GeSi₂N₄ (P2₁/m), (010) slab, 7.4 Å thin film by DFT-LDA (remark: doubtful: it includes the strain energy of another functional's geometry) => specific surface energy 2.82 J/m²
ZnSb₂ (zinc antimonide) (Pa3̄), (001) slab, 9.8 Å thin film by r2SCAN+D4 => specific surface energy 0.36 J/m²
NaSbO₂ (C2/c), (001) slab, 6.6 Å thin film by vdW-DF-cx (remark: doubtful: it includes the strain energy of another functional's geometry) => specific surface energy 0.61 J/m²
hexagonal WN (P6̄m2), (112̄0) slab, 7.1 Å thin film by DFT (r2SCAN) (remark: doubtful: it includes the strain energy of another functional's geometry) => specific surface energy 2.00 J/m²
PbCdSTe (R3m), (112̄0) slab, 8.4 Å thin film by TPSS (remark: doubtful: it includes the strain energy of another functional's geometry) => specific surface energy 0.20 J/m²
ilmenite-type SnZnO₃ (R3̄), (0001) slab, 14.0 Å thin film by DFT (PBEsol) => specific surface energy 0.47 J/m²
Si₃CGe₂ (P3m1), (112̄0) slab, 5.5 Å thin film by PET-OMat-S (machine-learned potential) => specific surface energy 0.69 J/m²
Na2S (Fm-3m), (110) surface, 15.8 Å film by MACE-MPA-0+D3(BJ) (machine-learned potential) => specific surface energy 0.64 J/m²
L12 NiFe₃, (111) slab, 10.0 Å thin film by EAM (force field) => specific surface energy 1.62 J/m²
IrO2 (P42/mnm), (001) surface, 7.9 Å film by DFT (PBE) (remark: doubtful: it includes the strain energy of another functional's geometry) => specific surface energy 2.51 J/m²
Co₂W₂BAs (Pmn2₁), (100) slab, 3.4 Å thin film by DFT (PBEsol) => specific surface energy 2.72 J/m²
hcp Fe, (0001) slab, 9.6 Å thin film by LDA (VWN) (remark: doubtful: it includes the strain energy of another functional's geometry) => specific surface energy 3.60 J/m² [experiment: Fe (phase not stated): mean surface energy = 2 J/m² (at elevated temperature)]
Fe₃NiB₂ (iron nickel boride) (Fmm2), (110) slab, 5.4 Å thin film by DFT-LDA (remark: doubtful: it includes the strain energy of another functional's geometry) => specific surface energy 3.37 J/m²
TiGa3 (Pm-3m), (111) surface, 11.4 Å film by DFT-LDA (remark: doubtful: it includes the strain energy of another functional's geometry) => specific surface energy 0.75 J/m²
Sr-Ca-Sn compound SrCaSn (Pnma), (010) slab, 10.3 Å thin film by DFT (PBEsol) => specific surface energy 0.74 J/m²
hcp Ti, (112̄0) slab, 10.3 Å thin film by PET-OMat-S (machine-learned potential) => specific surface energy 1.83 J/m² [experiment: Ti (P63/mmc): mean surface energy = 1.7 J/m²]
NaInTe₂ (sodium indium telluride) (I4/mcm), (101) slab, 10.8 Å thin film by DFT (PBEsol) => specific surface energy 0.42 J/m²
hcp Au (P63/mmc), (10-10) surface, 20.2 Å film by DFT (r2SCAN) (remark: doubtful: it includes the strain energy of another functional's geometry) => specific surface energy 0.86 J/m² [experiment: Au (fcc, Fm-3m): mean surface energy = 1.4 J/m²]
CoNiGeSi (Pmn21), (010) surface, 5.3 Å film by DFT (PBE) => specific surface energy 1.95 J/m²
ZrCs₂PAs (Immm), (100) slab, 5.2 Å thin film by DFT (PBE) => specific surface energy 0.18 J/m²
hexagonal Y₂O₃ (P3̄m1), (0001) slab, 11.8 Å thin film by DFT (r2SCAN) (remark: doubtful: it includes the strain energy of another functional's geometry) => specific surface energy 0.95 J/m² [experiment: Y2O3 (cubic, Ia-3): mean surface energy = 1.66 J/m² (surface enthalpy)]
YAlSi (Cmcm), (110) surface, 14.8 Å film by DFT (PBE) (remark: doubtful: it includes the strain energy of another functional's geometry) => specific surface energy 1.39 J/m²
InGaSbAs (R3m), (11-20) surface, 6.5 Å film by DFT (PBE) (remark: doubtful: it includes the strain energy of another functional's geometry) => specific surface energy 0.49 J/m²
Ti3CN2 (Cmmm), (010) surface, 19.1 Å film by PET-MAD-S 1.6 (machine-learned potential) => specific surface energy 1.64 J/m²
Ag-Cu-Ni-Sn compound AgCuNiSn (F4̄3m), (110) slab, 6.7 Å thin film by PET-OMat-S (machine-learned potential) => specific surface energy 0.91 J/m²
SnO₂ (tin oxide) (P3₁21), (0001) slab, 6.4 Å thin film by SevenNet-0 (machine-learned potential) => specific surface energy 0.70 J/m²
ilmenite-type TiZnO₃, (0001) slab, 13.8 Å thin film by PBE+U (remark: doubtful: it includes the strain energy of another functional's geometry) => specific surface energy 0.76 J/m²
MnVN₂ (manganese vanadium nitride) (R3̄m), (112̄0) slab, 5.8 Å thin film by DFT (PBE) => specific surface energy 1.33 J/m²
BaCd₂P₂ (barium cadmium phosphide) (P3̄m1), (112̄0) slab, 6.7 Å thin film by PET-OMAD-S (machine-learned potential) => specific surface energy 0.65 J/m²
Ga₂BSbAs₂ (P3m1), (112̄0) slab, 9.7 Å thin film by PET-OMAD-S+D3(BJ) (machine-learned potential) => specific surface energy 1.01 J/m²
ZrTiN2 (Pmmn), (010) surface, 8.8 Å film by RPBE (remark: doubtful: it includes the strain energy of another functional's geometry) => specific surface energy 1.00 J/m²
Ga2CO (P3m1), (11-20) surface, 6.7 Å film by BLYP (remark: doubtful: it includes the strain energy of another functional's geometry) => specific surface energy 0.96 J/m²